Crystal; Case; Functional; Remark; Harmonic wavenumber (intensity-weighted mean) [cm-1]
α-cristobalite SiO2(101) with a single-silanol density of 4.9 nm⁻²; band of the O-H stretch of OH bonded to Si (2 modes per cell) at the reacting site after the step Hf-O-H* + HfCl4 → Hf-O-HfCl3* + HCl (earlier: HfCl4 binds at O-H and loses Cl as HCl, then H2O replaces the grafted group's Cl with OH, releasing HCl (three times)), 1.6 nm² cell; rev-vdW-DF2; "such values missed their lab check in r2SCAN+rVV10; the product may have lower forms"; 3653